Simulation summary

r2SCAN meta-GGA gives an O atom (bonded to 2 In and 1 Zn; 3.20 Å from the defect) at an O vacancy (charge +2; the missing O was bonded to 2 In, 1 Ga and 1 Zn; nearest metals Zn at 2.5 Å, In at 2.5 Å, Ga at 2.7 Å, In at 2.8 Å and Zn at 3.1 Å) in amorphous InGaZnO4 (remark: such values missed their lab check; a learned potential made the glass) a quadrupole coupling C_Q of ¹⁷O of 5.47 MHz and a field-gradient asymmetry η of 0.54.
r2SCAN meta-GGA gives an O atom (bonded to 2 In and 2 Zn; 3.82 Å from the defect) at interstitial H (charge +1; as a hydroxyl; nearest metals Zn at 2.3 Å, Zn at 2.4 Å, In at 2.6 Å, In at 2.6 Å and In at 2.8 Å) in amorphous phase of In-Ga-Zn-O with 3:1:2 cation stoichiometry (remark: such values missed their lab check; a learned potential made the glass) a quadrupole coupling C_Q of ¹⁷O of -1.21 MHz and a field-gradient asymmetry η of 0.28.
LAK on r²SCAN geometries gives an O atom (bonded to 3 In and 1 Ga at 1.97 to 2.30 Å) in amorphous In-Ga-Zn oxide (In:Ga:Zn = 2:1:1) (defect-free, quenched sample 1) (remark: such values missed their lab check; a learned potential made the glass) a quadrupole coupling C_Q of ¹⁷O of 2.26 MHz.
HSE06 on r²SCAN geometries predicts that an O atom (bonded to 3 Ga; 3.66 Å from the defect) at an O vacancy holding one H (charge +1; as H on metal; the missing O was bonded to 3 Ga; nearest metals Ga at 1.8 Å, Ga at 1.9 Å, Ga at 2.4 Å, Ga at 3.3 Å and Ga at 3.6 Å) in Ga2O3 in the amorphous state (remark: such values missed their lab check; a learned potential made the glass) has a quadrupole coupling C_Q of ¹⁷O of 4.05 MHz.